Simulation summary

Ba$_{16}$Sn$_7$SiS$_{32}$ in No. 1 was studied in r2SCAN+rVV10, where its ρ equals 4.25 g cm⁻³, its energy relative to competing phases equals 4 meV atom⁻¹ and its atomisation energy per atom equals 4.62 eV per atom.
KYP$_2$O$_7$ in No. 63 was studied in r2SCAN, where its ρ equals 3.10 g cm⁻³, its energy relative to competing phases equals 14 meV atom⁻¹ and its atomisation energy per atom equals 5.78 eV per atom.
Within r2SCAN, Sc$_{11}$Ga$_{20}$TcO$_{48}$ in No. 22 is found to have a ρ of 5.33 g cm⁻³, an energy relative to competing phases of 74 meV atom⁻¹ and an atomisation energy per atom of 5.65 eV per atom.
Cu$_8$In$_4$Al$_4$OS$_{15}$ in No. 1 (no spin) was studied in HSEsol, where its ρ equals 4.27 g cm⁻³.
KC3O4N3 in P21/m was studied in r2SCAN, where its ρ equals 1.80 g cm⁻³, its energy relative to competing phases equals 474 meV atom⁻¹ and its atomisation energy per atom equals 5.01 eV per atom.
Within r2SCAN, TiTaN in No. 156 is found to have a ρ of 10.52 g cm⁻³, an energy relative to competing phases of 45 meV atom⁻¹, an atomisation energy per atom of 7.05 eV per atom and a DOS at the Fermi level of 0.26 per eV per atom.
BaCrTeO6 in C2 was studied in r2SCAN+U, where its ρ equals 5.16 g cm⁻³ and its energy relative to competing phases equals 19 meV atom⁻¹.
Within r2SCAN, HfZrN in No. 164 is found to have a ρ of 9.85 g cm⁻³, an energy relative to competing phases of 24 meV atom⁻¹, an atomisation energy per atom of 6.96 eV per atom and a DOS at the Fermi level of 0.85 per eV per atom.
Within r2SCAN, NaGe$_3$P$_3$ in No. 26 is found to have a ρ of 3.48 g cm⁻³, an energy relative to competing phases of -19 meV atom⁻¹ and an atomisation energy per atom of 3.49 eV per atom.
Zr$_{10}$Al$_6$N in No. 162 (no spin) was studied in r2SCAN, where its ρ equals 5.46 g cm⁻³, its atomisation energy per atom equals 5.51 eV per atom and its DOS at the Fermi level equals 0.986 per eV per atom.
Within r2SCAN+rVV10, BaZrF$_6$ in No. 14 is found to have a ρ of 5.14 g cm⁻³, an energy relative to competing phases of -8 meV atom⁻¹ and an atomisation energy per atom of 5.91 eV per atom.
Within r2SCAN+rVV10, Cs$_2$TeO$_4$ in No. 62 is found to have a ρ of 4.73 g cm⁻³, an energy relative to competing phases of -93 meV atom⁻¹ and an atomisation energy per atom of 3.79 eV per atom.